Task: estimate the G0W0@r2SCAN result for Hg3SbO2F6 (R-3m, rhombohedral).
Answer: band narrowing at E_F from r2SCAN to G0W0 -16 %, occupied band width W_occ (G0W0 starting from r²SCAN) 4.80 eV and G_0W_0(r²SCAN) QP spectral weight Z at the Fermi energy 0.62

Q: What does G0W0@r2SCAN give for InF2 (Fm-3m, cubic)?
A: The band narrowing at E_F from r2SCAN to G0W0 is 2 %, the occupied band width W_occ (G0W0 starting from r²SCAN) is 3.75 eV and the G_0W_0(r²SCAN) QP spectral weight Z at the Fermi energy is 0.56.

Q: What does G0W0@r2SCAN give for Rb4Bi4O11F (P4/mmm, tetragonal)?
A: The band narrowing at E_F from r2SCAN to G0W0 is -22 %, the occupied band width W_occ (G0W0 starting from r²SCAN) is 12.20 eV and the G_0W_0(r²SCAN) QP spectral weight Z at the Fermi energy is 0.59.

Task: estimate the G0W0@r2SCAN result for InTiNb2O6 (P6_3/mcm, hexagonal).
Answer: band narrowing at E_F from r2SCAN to G0W0 -3 %, occupied band width W_occ (G0W0 starting from r²SCAN) 0.89 eV and G_0W_0(r²SCAN) QP spectral weight Z at the Fermi energy 0.59

Task: estimate the G0W0@r2SCAN result for MoO2F (P3121).
Answer: band narrowing at E_F from r2SCAN to G0W0 4 %, occupied band width W_occ (G0W0 starting from r²SCAN) 1.12 eV and G_0W_0(r²SCAN) QP spectral weight Z at the Fermi energy 0.62

Q: What does G0W0@r2SCAN give for Bi3O4F2 (P4_2/mnm, tetragonal)?
A: The band narrowing at E_F from r2SCAN to G0W0 is -10 %, the occupied band width W_occ (G0W0 starting from r²SCAN) is 6.76 eV and the G_0W_0(r²SCAN) QP spectral weight Z at the Fermi energy is 0.56.

Q: What does G0W0@r2SCAN give for Rb3KBi4O12 (P4/mmm, tetragonal)?
A: The band narrowing at E_F from r2SCAN to G0W0 is -4 %, the occupied band width W_occ (G0W0 starting from r²SCAN) is 12.67 eV and the G_0W_0(r²SCAN) QP spectral weight Z at the Fermi energy is 0.52.

Task: estimate the G0W0@r2SCAN result for Hg2AsF6 (I4/mmm, tetragonal).
Answer: band narrowing at E_F from r2SCAN to G0W0 -1 %, occupied band width W_occ (G0W0 starting from r²SCAN) 6.39 eV and G_0W_0(r²SCAN) QP spectral weight Z at the Fermi energy 0.53

Q: What does G0W0@r2SCAN give for Sn4SbTe7 (P-3m1, trigonal)?
A: The band narrowing at E_F from r2SCAN to G0W0 is -1 %, the occupied band width W_occ (G0W0 starting from r²SCAN) is 7.94 eV and the G_0W_0(r²SCAN) QP spectral weight Z at the Fermi energy is 0.73.

Task: estimate the G0W0@r2SCAN result for SnNb6Se8 (P-3).
Answer: band narrowing at E_F from r2SCAN to G0W0 1 %, occupied band width W_occ (G0W0 starting from r²SCAN) 8.71 eV and G_0W_0(r²SCAN) QP spectral weight Z at the Fermi energy 0.69

Q: What does G0W0@r2SCAN give for Ba2HgSbO6 (Fm-3m, cubic)?
A: The band narrowing at E_F from r2SCAN to G0W0 is -11 %, the occupied band width W_occ (G0W0 starting from r²SCAN) is 6.89 eV and the G_0W_0(r²SCAN) QP spectral weight Z at the Fermi energy is 0.57.

Task: estimate the G0W0@r2SCAN result for HgIn6Te4 (P-1).
Answer: band narrowing at E_F from r2SCAN to G0W0 -1 %, occupied band width W_occ (G0W0 starting from r²SCAN) 8.05 eV and G_0W_0(r²SCAN) QP spectral weight Z at the Fermi energy 0.74

Task: estimate the G0W0@r2SCAN result for LiSn2S4 (Fd-3m, cubic).
Answer: band narrowing at E_F from r2SCAN to G0W0 0.00 %, occupied band width W_occ (G0W0 starting from r²SCAN) 0.94 eV and G_0W_0(r²SCAN) QP spectral weight Z at the Fermi energy 0.64

Task: estimate the G0W0@r2SCAN result for InSnF6 (R-3, rhombohedral).
Answer: band narrowing at E_F from r2SCAN to G0W0 2 %, occupied band width W_occ (G0W0 starting from r²SCAN) 1.86 eV and G_0W_0(r²SCAN) QP spectral weight Z at the Fermi energy 0.52

Q: What does G0W0@r2SCAN give for KSb2O4 (Fd-3m, cubic)?
A: The band narrowing at E_F from r2SCAN to G0W0 is -7 %, the occupied band width W_occ (G0W0 starting from r²SCAN) is 7.63 eV and the G_0W_0(r²SCAN) QP spectral weight Z at the Fermi energy is 0.56.

Q: What does G0W0@r2SCAN give for Na3In5F12 (Im-3, cubic)?
A: The band narrowing at E_F from r2SCAN to G0W0 is -2 %, the occupied band width W_occ (G0W0 starting from r²SCAN) is 1.70 eV and the G_0W_0(r²SCAN) QP spectral weight Z at the Fermi energy is 0.59.

Task: estimate the G0W0@r2SCAN result for Ba3Nb2O7 (I4/mmm).
Answer: band narrowing at E_F from r2SCAN to G0W0 5 %, occupied band width W_occ (G0W0 starting from r²SCAN) 1.09 eV and G_0W_0(r²SCAN) QP spectral weight Z at the Fermi energy 0.61

Q: What does G0W0@r2SCAN give for RbHgZnF6 (P42/mmc)?
A: The band narrowing at E_F from r2SCAN to G0W0 is -4 %, the occupied band width W_occ (G0W0 starting from r²SCAN) is 6.45 eV and the G_0W_0(r²SCAN) QP spectral weight Z at the Fermi energy is 0.50.

Q: What does G0W0@r2SCAN give for LiCa2N8 (P4/mmm)?
A: The band narrowing at E_F from r2SCAN to G0W0 is 5 %, the occupied band width W_occ (G0W0 starting from r²SCAN) is 2.07 eV and the G_0W_0(r²SCAN) QP spectral weight Z at the Fermi energy is 0.60.

Task: estimate the G0W0@r2SCAN result for InNbO2F (P4/mmm, tetragonal).
Answer: band narrowing at E_F from r2SCAN to G0W0 2 %, occupied band width W_occ (G0W0 starting from r²SCAN) 1.11 eV and G_0W_0(r²SCAN) QP spectral weight Z at the Fermi energy 0.58

Q: What does G0W0@r2SCAN give for KBa3Zr2Nb2O12 (P-4m2, tetragonal)?
A: The band narrowing at E_F from r2SCAN to G0W0 is 5 %, the occupied band width W_occ (G0W0 starting from r²SCAN) is 0.35 eV and the G_0W_0(r²SCAN) QP spectral weight Z at the Fermi energy is 0.59.

Q: What does G0W0@r2SCAN give for Ba2BiCdO6 (R-3, rhombohedral)?
A: The band narrowing at E_F from r2SCAN to G0W0 is -1 %, the occupied band width W_occ (G0W0 starting from r²SCAN) is 5.17 eV and the G_0W_0(r²SCAN) QP spectral weight Z at the Fermi energy is 0.53.

Q: What does G0W0@r2SCAN give for MgGa5N6 (P31m, trigonal)?
A: The band narrowing at E_F from r2SCAN to G0W0 is -1 %, the occupied band width W_occ (G0W0 starting from r²SCAN) is 6.82 eV and the G_0W_0(r²SCAN) QP spectral weight Z at the Fermi energy is 0.56.

Task: estimate the G0W0@r2SCAN result for Ba2BiHgO6 (Fm-3m, cubic).
Answer: band narrowing at E_F from r2SCAN to G0W0 -16 %, occupied band width W_occ (G0W0 starting from r²SCAN) 7.19 eV and G_0W_0(r²SCAN) QP spectral weight Z at the Fermi energy 0.63

Task: estimate the G0W0@r2SCAN result for hexagonal Sb2Te (P-3m1).
Answer: band narrowing at E_F from r2SCAN to G0W0 -5 %, occupied band width W_occ (G0W0 starting from r²SCAN) 13.66 eV and G_0W_0(r²SCAN) QP spectral weight Z at the Fermi energy 0.74

Task: estimate the G0W0@r2SCAN result for Ba2BiMgO6 (Fm-3m).
Answer: band narrowing at E_F from r2SCAN to G0W0 8 %, occupied band width W_occ (G0W0 starting from r²SCAN) 2.84 eV and G_0W_0(r²SCAN) QP spectral weight Z at the Fermi energy 0.45

Q: What does G0W0@r2SCAN give for BaNb3S6 (P-62m)?
A: The band narrowing at E_F from r2SCAN to G0W0 is -4 %, the occupied band width W_occ (G0W0 starting from r²SCAN) is 0.79 eV and the G_0W_0(r²SCAN) QP spectral weight Z at the Fermi energy is 0.61.

Q: What does G0W0@r2SCAN give for BiGe3O8 (Immm, orthorhombic)?
A: The band narrowing at E_F from r2SCAN to G0W0 is -12 %, the occupied band width W_occ (G0W0 starting from r²SCAN) is 12.76 eV and the G_0W_0(r²SCAN) QP spectral weight Z at the Fermi energy is 0.56.

Task: estimate the G0W0@r2SCAN result for KBa3Hf2Nb2O12 (R-3m, rhombohedral).
Answer: band narrowing at E_F from r2SCAN to G0W0 6 %, occupied band width W_occ (G0W0 starting from r²SCAN) 0.40 eV and G_0W_0(r²SCAN) QP spectral weight Z at the Fermi energy 0.56

Q: What does G0W0@r2SCAN give for Sn2OF5 (C2, monoclinic)?
A: The band narrowing at E_F from r2SCAN to G0W0 is -2 %, the occupied band width W_occ (G0W0 starting from r²SCAN) is 2.22 eV and the G_0W_0(r²SCAN) QP spectral weight Z at the Fermi energy is 0.60.

Task: estimate the G0W0@r2SCAN result for K2SnNb3O9 (P3m1).
Answer: band narrowing at E_F from r2SCAN to G0W0 5 %, occupied band width W_occ (G0W0 starting from r²SCAN) 0.43 eV and G_0W_0(r²SCAN) QP spectral weight Z at the Fermi energy 0.62

Q: What does G0W0@r2SCAN give for SnI3 (R-3c)?
A: The band narrowing at E_F from r2SCAN to G0W0 is -16 %, the occupied band width W_occ (G0W0 starting from r²SCAN) is 4.48 eV and the G_0W_0(r²SCAN) QP spectral weight Z at the Fermi energy is 0.62.